{"compound": "lanthanum copper gallium germanide LaCu2GaGe", "space_group": "P4/nmm, tetragonal", "method": "PET-OMAD-S (machine-learned potential)", "heat of formation [eV atom⁻¹]": -0.53}